First-principles data

[r2SCAN+rVV10] methylated silica glass (SiCOH) with three Si atoms for every two methyl groups (simulation cell Si27C18O45H54), reaction Si-CH3 + CH3OH → Si-OCH3 + CH4 of one molecule with one Si-CH3 bond, site selected as typical, Si–C distance 1.85 Å, first shell of 3 O and 1 C for the attacked Si, 3 H and 1 Si for the leaving C, Si–C–neighbor angles 111°, 111°, 111° (remark: this method missed its lab check on reaction energies; the glass is a bond-switching model): final-state energy relative to the free reactant molecule and pristine glass (by-product in the gas phase, negative if exoergic) = -1.27 eV
[RPBE//rev-vdW-DF2] reaction Mo(PhEt)* → Mo* + PhEt* on Mo(111), PhEt: ethylbenzene (remark: this method puts whole depositions too far uphill): reaction energy at infinite separation of the adsorbed species = 1.09 eV